Calculated properties

* zinc-blende InP [F-43m], C on P's site next to O on P's site, in its lowest form at each charge: HSE06 hybrid DFT lowest eigenvalue of the elastic dipole tensor in charge state 0 (positive for lattice expansion) -17.6 eV, intermediate principal elastic dipole component, charge 0 (sign convention: positive = expansive) -17.3 eV, largest principal value of the elastic dipole tensor in charge state 0 (positive for lattice expansion) -8.4 eV
* monoclinic ZrO$_2$ [No. 14], germanium-germanium pair (Ge$_\text{Zr}$–Ge$_\text{Zr}$), minimum-energy configuration at every charge state: HSE06 hybrid DFT (remark: not checked against measurements) lowest eigenvalue of the elastic dipole tensor in charge state 0 (positive for lattice expansion) -17.6 eV, intermediate principal elastic dipole component, charge 0 (sign convention: positive = expansive) -12.0 eV, largest principal value of the elastic dipole tensor in charge state 0 (positive for lattice expansion) 2.1 eV
* 4H-SiC [No. 186], chlorine-carbon pair (Cl$_\text{C}$–C$_\text{Si}$), minimum-energy configuration at every charge state: DD-r2SCAN (remark: not checked against measurements) minimum principal component of the elastic dipole tensor, charge state +2, Fermi level at the valence band maximum (positive for expansion) -8.6 eV, middle eigenvalue of the elastic dipole tensor, charge state +2, E$_F$ at the valence band maximum (positive for lattice expansion) 1.1 eV, elastic dipole tensor, max. principal value (q = +2, E$_F$ at VBM, > 0 for expansion) 17.0 eV
* A-La$_2$O$_3$, oxygen-yttrium pair (O$_\text{i}$–Y$_\text{La}$), minimum-energy configuration at every charge state: r2SCAN meta-GGA (remark: not checked against measurements) minimum principal component of the elastic dipole tensor, charge state -2, Fermi level at the valence band maximum (positive for expansion) 10.1 eV, middle eigenvalue of the elastic dipole tensor, charge state -2, E$_F$ at the valence band maximum (positive for lattice expansion) 12.5 eV, elastic dipole tensor, max. principal value (q = -2, E$_F$ at VBM, > 0 for expansion) 16.2 eV
* rutile GeO2 [P42/mnm], Ta on Ge's site, in its lowest form at each charge: HSE06 hybrid DFT (remark: not checked against measurements) minimum principal component of the elastic dipole tensor, charge state +1, Fermi level at the valence band maximum (positive for expansion) 9.9 eV, middle eigenvalue of the elastic dipole tensor, charge state +1, E$_F$ at the valence band maximum (positive for lattice expansion) 11.5 eV, elastic dipole tensor, max. principal value (q = +1, E$_F$ at VBM, > 0 for expansion) 15.4 eV
* β-Ga2O3 [C2/m], C on O's site next to Zn on Ga's site, in its lowest form at each charge: DD-r2SCAN (remark: not checked against measurements) minimum principal component of the elastic dipole tensor, charge state +3, Fermi level at the valence band maximum (positive for expansion) 3.5 eV, middle eigenvalue of the elastic dipole tensor, charge state +3, E$_F$ at the valence band maximum (positive for lattice expansion) 10.2 eV, elastic dipole tensor, max. principal value (q = +3, E$_F$ at VBM, > 0 for expansion) 14.4 eV
* wurtzite ZnO [P63mc], In on Zn's site next to Li on Zn's site, in its lowest form at each charge: DD-r2SCAN (remark: not checked against measurements) lowest eigenvalue of the elastic dipole tensor in charge state 0 (positive for lattice expansion) 1.5 eV, intermediate principal elastic dipole component, charge 0 (sign convention: positive = expansive) 3.9 eV, largest principal value of the elastic dipole tensor in charge state 0 (positive for lattice expansion) 4.2 eV
* cubic diamond (C), tin-oxygen pair (Sn$_\text{C}$–O$_\text{C}$), minimum-energy configuration at every charge state: HSE06 hybrid DFT minimum principal component of the elastic dipole tensor, charge state -1, Fermi level at the valence band maximum (positive for expansion) 22.1 eV, middle eigenvalue of the elastic dipole tensor, charge state -1, E$_F$ at the valence band maximum (positive for lattice expansion) 62.2 eV, elastic dipole tensor, max. principal value (q = -1, E$_F$ at VBM, > 0 for expansion) 84.0 eV